Task: estimate the r2SCAN result for Y4TiN5 [#139].
Answer: calculated E_gap 0.00 eV